According to PBEsol on r2SCAN geometries, yttrium diffusion via vacancies in ruthenium monosilicide in Pm-3m, cubic (substitutional on the Si site, paired with V_Si) (remark: not checked against measurements) has an Eb(solute–vacancy), with Eb > 0 for attraction of -0.01 eV.